We ran B3LYP-D4/C-PCM with 12 explicit outer waters on aqueous [Ni(C5H7O2)2(H2O)2] (octahedral, triplet, ligand bound by 4 carbonyl O; ligand, in any protonation state: acetylacetonate) and found that its mean bond length from Ni to the ligand's carbonyl O is 2.047 Å, its mean Ni–O(water) bond distance is 2.129 Å, its number of solute–H···OH₂ hydrogen bonds to the outer waters is 4 and its no. of H-bonds accepted from outer H₂O is 7.